Calculated properties

1. Ba2LaRuO6 [R-3], +2% uniaxial strain along [11-20], other dimensions held: HSE06 (remark: not the ground state; without LO-TO splitting) highest phonon wavenumber at q = 0 (without LO–TO splitting) 740 cm^-1